Computed values

- bare Ru(0001), reaction Ru(acac)3 → C15H20O6Ru* + H* (by C-H scission; Ru(acac)3 = tris(acetylacetonato)ruthenium) at a full inhibitor layer of butanethiol (bound by BuSH → C4H9S* + ½ H2; 5.7 per nm²), less one molecule per cell,, 1.57 nm² cell, gas at 10 Pa: transition-state theory on optB88-vdW//r²SCAN+rVV10 (remark: not checked against measurements; with estimated vibrations) Arrhenius Ea of the reaction from the adsorbed state at 250 °C 1.55 eV, log10 of the first-order rate constant for reaction of the adsorbed species, in s⁻¹, at 250 °C -5.9, log10 of the reactive sticking coefficient at 250 °C -13.7
- pristine (100) surface of TiN, reaction MoO2Cl2 → MoO2Cl* + Cl* at a full inhibitor layer of 1,3-diisopropylimidazol-2-ylidene (bound by IiPr → C9H15N2* + ½ H2; 1.7 per nm²), 1.78 nm² supercell: optB88-vdW//r²SCAN+rVV10 (remark: not checked against measurements; from a constrained structure, not a true saddle; its electronic state is in doubt) transition-state level, with the zero of energy at the separated reactants -2.92 eV, activation barrier from the adsorbed state 0.70 eV, inhibitor-induced shift in transition-state energy (inhibited minus uninhibited surface, each at its best site) 0.56 eV
- monoclinic HfO2(001) after amination to coverages of 3.8 nm⁻² bridging NH2 and 3.8 nm⁻² bridging OH, Mo(CO)6 adsorbed, 1.06 nm² supercell: r²SCAN+rVV10 (remark: the slab has a lower form) closest O···Hf contact, O of the molecule to Hf of the surface 3.01 Å, net Bader charge on the adsorbed molecule -0.03 e
- methyl-terminated amorphous SiO2 with residual OH (2.8 Si-CH3 and 1.4 OH per nm²), a model of SiOCH, reaction O-H* + Ir(acac)3 → O-Ir(acac)2* + Hacac (Ir(acac)3 = tris(acetylacetonato)iridium) at a full inhibitor layer of (dimethylamino)trimethylsilane (bound by SiMe3(NMe2) + H* → SiC3H9* + C2H7N; 0.7 per nm²), 1.45 nm² supercell, gas pressure 10 Pa: transition-state theory on r²SCAN+rVV10 (remark: not checked against measurements; crowded by its periodic images; one patch of a glass that a learned potential made; the slab may have a lower form; with estimated vibrations) log10 of the site-normalized net reaction rate in s⁻¹ at 150 °C, with competing channels neglected -25.9, log10 of the site-normalized net reaction rate in s⁻¹ at 250 °C, with competing channels neglected -20.9, log10 of the site-normalized net reaction rate in s⁻¹ at 350 °C, with competing channels neglected -17.6
- bare Cu(111), reaction [C3H7O]* + Hf(NMe2)4 → NMe2* + [C3H7O]Hf(NMe2)3 (Hf(NMe2)4 = tetrakis(dimethylamido)hafnium) at a full inhibitor layer of isopropanol (bound by iPrOH → C3H7O* + ½ H2; 3.4 per nm²), 1.48 nm² cell, gas at 10 Pa: transition-state theory on r²SCAN+rVV10 (remark: not checked against measurements; from a constrained structure, not a true saddle; with estimated vibrations) Arrhenius Ea of the reaction from the adsorbed state at 250 °C 0.83 eV, log10 of the prefactor of the reaction from the adsorbed state in s⁻¹ at 250 °C 9.9, log10 of the first-order rate constant for reaction of the adsorbed species, in s⁻¹, at 250 °C 1.9, log10(k_−1/s⁻¹) for the reverse step at 250 °C 3.7, log10 of the reactive sticking coefficient at 250 °C -12.1
- Mo(110) (clean surface), MoF6 adsorbed on a full inhibitor layer of acetic acid (bound by AcOH → C2H3O* + O* + ½ H2; 3.9 per nm²), 1.54 nm² supercell: transition-state theory on optB88-vdW//r²SCAN+rVV10 (remark: not checked against measurements; the adsorbed precursor is ionized, so this holds only at about one per cell; with estimated vibrations) activation energy for molecular desorption from the Arrhenius equation at 400 °C 1.05 eV, log10 of the first-order rate constant for molecular desorption in s⁻¹ at 250 °C 5.2, log10 of the first-order rate constant for molecular desorption in s⁻¹ at 400 °C 7.5, log10 of the first-order rate constant for molecular desorption in s⁻¹ at 550 °C 8.9
- W(110) (clean surface), reaction Hf(NMe2)4 → C8H23HfN4* + H* (by C-H scission; Hf(NMe2)4 = tetrakis(dimethylamido)hafnium) at a full inhibitor layer of (tert-butyl)(dimethylamino)dimethylsilane (bound by SiMe2(tBu)(NMe2) → SiC8H20N* + ½ H2; 2.0 per nm²), 1.48 nm² supercell: rev-vdW-DF2//r²SCAN+rVV10 (remark: not checked against measurements; the inhibitors move aside, over an unknown barrier) transition-state level, with the zero of energy at the separated reactants 1.94 eV, activation barrier from the adsorbed state 2.57 eV, inhibitor-induced shift in transition-state energy (inhibited minus uninhibited surface, each at its best site) 4.98 eV